When NiPtCu8 in P2/m is calculated with HSE, the electronic density of states near the Fermi level (within about 0.2 eV) is 0.271 states/eV per atom.